First-principles data

| Crystal | Space group | Theory | Fully spin-polarised energy range at the top of the valence band [eV] | Opposite-spin conduction band edge above the CBM [eV] |
|---|---|---|---|---|
| Fe2AlO2(BO3) | Pbam | r2SCAN+U | 0.44 | 0.21 |